With r2SCAN+rVV10, we obtain for BN (P-6m2) a relative energy E_rel (reference: P63/mmc structure) of -0.52 meV/atom.
With HSE, we obtain for Sc2GeTe (R3m, rhombohedral) (remark: doubtful: it includes the strain energy of another functional's geometry) a relative energy E_rel (reference: P63/mmc structure) of 99.33 meV/atom.
With HSE, we obtain for Hf2CS (R-3m, rhombohedral) (remark: doubtful: it includes the strain energy of another functional's geometry) a relative energy E_rel (reference: P63/mmc structure) of 91.54 meV/atom.
With HSE, we obtain for ZrAs (P63mc) (remark: doubtful: it includes the strain energy of another functional's geometry) a relative energy E_rel (reference: P63/mmc structure) of 868.1 meV/atom.
Calculations on SnAu (P2_1/m, monoclinic) with MACE-MPA-0 (machine-learned potential) yield a relative energy E_rel (reference: P63/mmc structure) of 11.08 meV/atom.
Calculations on Ru3Mo (Pmmn, orthorhombic) with DFT-LDA (remark: doubtful: it includes the strain energy of another functional's geometry) yield a relative energy E_rel (reference: P63/mmc structure) of 18.31 meV/atom.
With rSCAN, we obtain for beta-YAl3 (R-3m) (remark: doubtful: it includes the strain energy of another functional's geometry) a relative energy E_rel (reference: P63/mmc structure) of 8.17 meV/atom.
With HSE, we obtain for IrRu3 (P-6m2, hexagonal) (remark: doubtful: it includes the strain energy of another functional's geometry) a relative energy E_rel (reference: P63/mmc structure) of 30.35 meV/atom.